CoNiCu (space group Imm2), (010) surface, 8.8 Å film
functional: PBEsol
mean nearest-neighbour (NN) spacing: 2.414 angstrom
distance between the top and bottom atomic planes of the slab: 7.118 angstrom
shortest interatomic distance: 2.392 angstrom

WMoSi$_{4}$ (100) (space group No. 12), 15.6 Å thin film
functional: PBEsol
mean nearest-neighbour (NN) spacing: 2.565 angstrom
distance between the top and bottom atomic planes of the slab: 14.18 angstrom
shortest interatomic distance: 2.519 angstrom

ZrSn$_{3}$Se$_{8}$ (space group No. 164), two-dimensional (2D) nanosheet, layer count 1
functional: PBE+D3(BJ)
mean nearest-neighbour (NN) spacing: 2.712 angstrom
thickness between the outermost atoms: 3.230 angstrom
unit-cell edge length a: 7.613 angstrom

GaAlN$_{2}$ (100) (space group No. 31), 9.5 Å thin film
functional: PBE
mean nearest-neighbour (NN) spacing: 1.873 angstrom
distance between the top and bottom atomic planes of the slab: 8.044 angstrom
shortest interatomic distance: 1.796 angstrom

Pb$_{3}$C$_{2}$Ge (11-20) (space group No. 156), 8.0 Å thin film
functional: PBE
mean nearest-neighbour (NN) spacing: 2.323 angstrom
distance between the top and bottom atomic planes of the slab: 6.692 angstrom
shortest interatomic distance: 2.229 angstrom

α-cristobalite SiO2 (space group P41212), (100) surface, 5.0 Å film
functional: PBEsol
mean nearest-neighbour (NN) spacing: 1.632 angstrom
distance between the top and bottom atomic planes of the slab: 2.129 angstrom
shortest interatomic distance: 1.618 angstrom

Cd$_{2}$HgZn$_{2}$S$_{5}$ (11-20) (space group No. 160), 8.0 Å thin film
functional: r2SCAN
mean nearest-neighbour (NN) spacing: 2.385 angstrom
distance between the top and bottom atomic planes of the slab: 6.819 angstrom
shortest interatomic distance: 2.253 angstrom

InVC$_{2}$ (11-20) (space group No. 160), 8.5 Å thin film
functional: PBEsol
mean nearest-neighbour (NN) spacing: 1.922 angstrom
distance between the top and bottom atomic planes of the slab: 7.111 angstrom
shortest interatomic distance: 1.779 angstrom

AlSe (space group No. 12), two-dimensional (2D) nanosheet, 4-layer
functional: r2SCAN+D3(BJ)
mean nearest-neighbour (NN) spacing: 2.449 angstrom
thickness between the outermost atoms: 19.69 angstrom

monoclinic Ag$_{2}$CO$_{3}$ (001), 9.8 Å thin film
functional: PBEsol
mean nearest-neighbour (NN) spacing: 1.562 angstrom
distance between the top and bottom atomic planes of the slab: 8.713 angstrom
shortest interatomic distance: 1.275 angstrom

L10 NiCu (110), 14.0 Å thin film
functional: PBEsol
mean nearest-neighbour (NN) spacing: 2.447 angstrom
distance between the top and bottom atomic planes of the slab: 12.24 angstrom
shortest interatomic distance: 2.408 angstrom

HfTiS2Se2 (space group P2/m), sheet, 1 layer
functional: r2SCAN+D3(BJ)
mean nearest-neighbour (NN) spacing: 2.500 angstrom
thickness between the outermost atoms: 3.120 angstrom
unit-cell edge length a: 3.596 angstrom
lattice parameter b: 6.222 angstrom

GdCl$_{3}$ (0001) (space group No. 176), 4.1 Å thin film
functional: PBE
mean nearest-neighbour (NN) spacing: 2.739 angstrom
distance between the top and bottom atomic planes of the slab: 2.994 angstrom
shortest interatomic distance: 2.739 angstrom

LiSbSe2 (space group Cm), (010) surface, 8.4 Å film
functional: LDA
mean nearest-neighbour (NN) spacing: 2.569 angstrom
distance between the top and bottom atomic planes of the slab: 5.585 angstrom
shortest interatomic distance: 2.512 angstrom

TiSi, (100) surface slab, thickness ≈ 11 Å, Ta substituted for the outermost Ti
functional: PBEsol
mean nearest-neighbour (NN) spacing: 2.617 angstrom
thickness between the outermost atoms: 9.187 angstrom
substituent–host NN distance in the slab: 2.591 angstrom

TaW$_{2}$Si$_{6}$ (001) (space group No. 69), 6.9 Å thin film
functional: PBE
mean nearest-neighbour (NN) spacing: 2.556 angstrom
distance between the top and bottom atomic planes of the slab: 4.790 angstrom
shortest interatomic distance: 2.516 angstrom

In2CTe (space group R3m), (11-20) surface, 4.0 Å film
functional: PBE
mean nearest-neighbour (NN) spacing: 2.312 angstrom
distance between the top and bottom atomic planes of the slab: 2.680 angstrom
shortest interatomic distance: 2.128 angstrom

Fe3Ni (space group Fm-3m), (110) surface, 7.9 Å film
functional: PBEsol
mean nearest-neighbour (NN) spacing: 2.394 angstrom
distance between the top and bottom atomic planes of the slab: 5.945 angstrom
shortest interatomic distance: 2.365 angstrom

In$_{2}$GaAs$_{3}$, (11-20) surface slab, slab thickness ca. 11 Å, Miller indices {110} in the underlying cubic lattice, Sb substitution at the outermost As positions
functional: PBE
mean nearest-neighbour (NN) spacing: 2.583 angstrom
thickness between the outermost atoms: 9.783 angstrom
substituent–host NN distance in the slab: 2.626 angstrom

W$_{3}$Mo$_{2}$ (110) (space group No. 12), 8.4 Å thin film
functional: PBEsol
mean nearest-neighbour (NN) spacing: 2.586 angstrom
distance between the top and bottom atomic planes of the slab: 7.204 angstrom
shortest interatomic distance: 2.517 angstrom

SnS (010) (space group No. 62), 6.0 Å thin film
functional: PBEsol
mean nearest-neighbour (NN) spacing: 2.502 angstrom
distance between the top and bottom atomic planes of the slab: 3.701 angstrom
shortest interatomic distance: 2.431 angstrom

In$_{2}$BAlN$_{4}$ (100) (space group No. 82), 11.4 Å thin film
functional: PBEsol
mean nearest-neighbour (NN) spacing: 1.712 angstrom
distance between the top and bottom atomic planes of the slab: 10.71 angstrom
shortest interatomic distance: 1.354 angstrom

Ga$_{5}$As$_{4}$Sb (11-20) (space group No. 160), 6.2 Å thin film
functional: PBE
mean nearest-neighbour (NN) spacing: 2.500 angstrom
distance between the top and bottom atomic planes of the slab: 5.000 angstrom
shortest interatomic distance: 2.462 angstrom

zinc-blende CdSe (110), 11.0 Å thin film
functional: r2SCAN
mean nearest-neighbour (NN) spacing: 2.613 angstrom
distance between the top and bottom atomic planes of the slab: 9.019 angstrom
shortest interatomic distance: 2.583 angstrom

VAlO$_{3}$ (0001) (space group No. 148), 9.1 Å thin film
functional: PBEsol
mean nearest-neighbour (NN) spacing: 1.866 angstrom
distance between the top and bottom atomic planes of the slab: 7.709 angstrom
shortest interatomic distance: 1.803 angstrom

geversite (PtSb$_{2}$), (001) surface, 9.8 Å thin film
functional: PBE
mean nearest-neighbour (NN) spacing: 2.652 angstrom
distance between the top and bottom atomic planes of the slab: 8.002 angstrom
shortest interatomic distance: 2.641 angstrom

WN (space group P63mc), (10-10) surface, 7.5 Å film
functional: PBEsol
mean nearest-neighbour (NN) spacing: 1.972 angstrom
distance between the top and bottom atomic planes of the slab: 5.918 angstrom
shortest interatomic distance: 1.917 angstrom

TiPtSi$_{2}$ (010) (space group No. 26), 4.7 Å thin film
functional: PBE
mean nearest-neighbour (NN) spacing: 2.466 angstrom
distance between the top and bottom atomic planes of the slab: 3.809 angstrom
shortest interatomic distance: 2.360 angstrom

TaWO$_{4}$ (010) (space group No. 65), 14.2 Å thin film
functional: PBE
mean nearest-neighbour (NN) spacing: 1.979 angstrom
distance between the top and bottom atomic planes of the slab: 13.84 angstrom
shortest interatomic distance: 1.857 angstrom

TiTaC$_{2}$ (110) (space group No. 123), 8.8 Å thin film
functional: PBE
mean nearest-neighbour (NN) spacing: 2.133 angstrom
distance between the top and bottom atomic planes of the slab: 6.715 angstrom
shortest interatomic distance: 2.057 angstrom

NiCdSn$_{2}$, (10-10) surface slab, thickness ≈ 7 Å, indices referred to the ordered cell, Pb substituted for the outermost Sn
functional: PBEsol
mean nearest-neighbour (NN) spacing: 2.614 angstrom
thickness between the outermost atoms: 6.298 angstrom
substituent–host NN distance in the slab: 2.629 angstrom

HfMoN$_{2}$ (11-20) (space group No. 187), 8.8 Å thin film
functional: PBEsol
mean nearest-neighbour (NN) spacing: 2.105 angstrom
distance between the top and bottom atomic planes of the slab: 7.510 angstrom
shortest interatomic distance: 1.998 angstrom